* NaTlFe2Se4 (C2): mTASK largest spin moment on one atom 3.505 μB
* LaScO3 (R3c), on the lattice of YScO3: DFT-r2SCAN mean distance to the nearest neighbour 2.093 Å, mean distance from the La site to its 6 nearest neighbours 2.497 Å